DFT results

r2SCAN+rVV10 run on HgInSbTe (R3m), (10-14) surface finished: surface energy = 0.45 J/m2